Calculations on an O atom (bonded to 2 In, 1 Ga and 1 Zn; 3.61 Å from the defect) at interstitial H (charge -1; as a hydroxyl; nearest metals Ga at 2.4 Å, Ga at 2.5 Å, Zn at 2.5 Å, Ga at 2.8 Å and In at 2.8 Å) in amorphous InGaZnO4 (cooled at 3 K/ps) with DFT (r2SCAN) (remark: not checked against measurements; a learned potential made the glass; the structure isn't a minimum in HSE06; metals trap two of the electrons, and in HSE06 such forms are almost never as stable as charge +1; includes a lasting rearrangement of the glass; without the cell's charged background, about 0.2 eV higher per unit of positive charge; with the core hole its sign may differ) yield an initial-state O 1s core-level shift (CLS) from the mean O binding energy in the defect-free film of 0.28 eV and an O 1s binding energy shift without final-state effects, relative to the same atom in the absence of the defect of -0.10 eV.